Computed values

With binary-encounter-Bethe (BEB) theory on G0W0 levels//ωB97X-D3(BJ), we obtain for gaseous Bi(OtBu)3 (name: tris(tert-butoxo)bismuth) (remark: not checked against measurements) an electron energy at the peak of the ionization cross section of 74 eV.

With binary-encounter-Bethe (BEB) theory on G0W0 levels//ωB97X-D3(BJ), we obtain for gaseous GeOBr (name: bromooxogermanium) (remark: not checked against measurements) an electron energy at the peak of the ionization cross section of 69 eV.

Calculations on gaseous InMe(iPr) (name: isopropyl(methyl)indium) with binary-encounter-Bethe (BEB) theory on G0W0 levels//ωB97X-D3(BJ) (remark: not checked against measurements) yield an electron energy at the peak of the ionization cross section of 70 eV.

Calculations on gaseous AsMe (name: methylarsenic) with binary-encounter-Bethe (BEB) theory on G0W0 levels//ωB97X-D3(BJ) (remark: not checked against measurements) yield an electron energy at the peak of the ionization cross section of 59 eV.

With binary-encounter-Bethe (BEB) theory on G0W0 levels//ωB97X-D3(BJ), we obtain for gaseous Mg(NH2)(NEtMe) (name: amido(ethylmethylamido)magnesium) (remark: not checked against measurements) an electron energy at the peak of the ionization cross section of 70 eV.

Calculations on gaseous AlMe(NHtBu) (name: (tert-butylamido)(methyl)aluminium) with binary-encounter-Bethe (BEB) theory on G0W0 levels//ωB97X-D3(BJ) (remark: not checked against measurements) yield an electron energy at the peak of the ionization cross section of 68 eV.

With binary-encounter-Bethe (BEB) theory on G0W0 levels//ωB97X-D3(BJ), we obtain for gaseous Al(NCO)3 (name: tris(isocyanato)aluminium) (remark: not checked against measurements) an electron energy at the peak of the ionization cross section of 90 eV.

With binary-encounter-Bethe (BEB) theory on G0W0 levels//ωB97X-D3(BJ), we obtain for gaseous SiCl2(AsH3) (name: (arsine)dichlorosilicon) (remark: not checked against measurements) an electron energy at the peak of the ionization cross section of 60 eV.

Calculations on gaseous Hdmpd (name: 2,4-dimethyl-1,3-pentadiene) with binary-encounter-Bethe (BEB) theory on G0W0 levels//ωB97X-D3(BJ) (remark: not checked against measurements) yield an electron energy at the peak of the ionization cross section of 72 eV.

With binary-encounter-Bethe (BEB) theory on Hartree-Fock orbitals with an ωB97M-V threshold, we obtain for gaseous Sb(OH)(OiPr)2 (name: hydroxodiisopropoxoantimony) (remark: not checked against measurements) an electron energy at the peak of the ionization cross section of 81 eV.

With binary-encounter-Bethe (BEB) theory on G0W0 levels//ωB97X-D3(BJ), we obtain for gaseous GeMeBr (name: bromo(methyl)germanium) (remark: not checked against measurements) an electron energy at the peak of the ionization cross section of 59 eV.

With binary-encounter-Bethe (BEB) theory on G0W0 levels//ωB97X-D3(BJ), we obtain for gaseous AlOCl (name: chlorooxoaluminium) (remark: not checked against measurements) an electron energy at the peak of the ionization cross section of 72 eV.

Calculations on gaseous Se(OMe) (name: methoxoselenium) with binary-encounter-Bethe (BEB) theory on G0W0 levels//ωB97X-D3(BJ) (remark: not checked against measurements) yield an electron energy at the peak of the ionization cross section of 70 eV.

Calculations on gaseous PCl2Br (name: bromodichlorophosphine) with binary-encounter-Bethe (BEB) theory on G0W0 levels//ωB97X-D3(BJ) (remark: not checked against measurements) yield an electron energy at the peak of the ionization cross section of 64 eV.

With binary-encounter-Bethe (BEB) theory on G0W0 levels//ωB97X-D3(BJ), we obtain for gaseous SiH3(dmae) (name: (2-dimethylaminoethoxy)silane) (remark: not checked against measurements) an electron energy at the peak of the ionization cross section of 74 eV.

Calculations on gaseous GaS (name: gallium monosulfide) with binary-encounter-Bethe (BEB) theory on G0W0 levels//ωB97X-D3(BJ) (remark: not checked against measurements) yield an electron energy at the peak of the ionization cross section of 58 eV.

Calculations on gaseous Si(OH)(OEt)3 (name: triethoxy(hydroxy)silane) with binary-encounter-Bethe (BEB) theory on G0W0 levels//ωB97X-D3(BJ) (remark: not checked against measurements) yield an electron energy at the peak of the ionization cross section of 80 eV.

With binary-encounter-Bethe (BEB) theory on G0W0 levels//ωB97X-D3(BJ), we obtain for gaseous SiF(NCO) (name: fluoro(isocyanato)silicon) (remark: not checked against measurements) an electron energy at the peak of the ionization cross section of 88 eV.

With binary-encounter-Bethe (BEB) theory on G0W0 levels//ωB97X-D3(BJ), we obtain for gaseous PhCOOH (name: benzoic acid) (remark: not checked against measurements) an electron energy at the peak of the ionization cross section of 79 eV.

With binary-encounter-Bethe (BEB) theory on G0W0 levels//ωB97X-D3(BJ), we obtain for gaseous InH2(NEtMe) (name: (ethylmethylamido)dihydridoindium) (remark: not checked against measurements) an electron energy at the peak of the ionization cross section of 73 eV.

Calculations on gaseous AsHF (name: fluorohydridoarsenic) with binary-encounter-Bethe (BEB) theory on G0W0 levels//ωB97X-D3(BJ) (remark: not checked against measurements) yield an electron energy at the peak of the ionization cross section of 76 eV.

With binary-encounter-Bethe (BEB) theory on G0W0 levels//ωB97X-D3(BJ), we obtain for gaseous GaHFCl (name: chlorofluorohydridogallium) (remark: not checked against measurements) an electron energy at the peak of the ionization cross section of 88 eV.

Calculations on gaseous Ga(NCO)3 (name: tris(isocyanato)gallium) with binary-encounter-Bethe (BEB) theory on G0W0 levels//ωB97X-D3(BJ) (remark: not checked against measurements) yield an electron energy at the peak of the ionization cross section of 94 eV.

With binary-encounter-Bethe (BEB) theory on G0W0 levels//ωB97X-D3(BJ), we obtain for gaseous SiH3(dmp) (name: (3-dimethylaminopropyl)silane) (remark: not checked against measurements) an electron energy at the peak of the ionization cross section of 70 eV.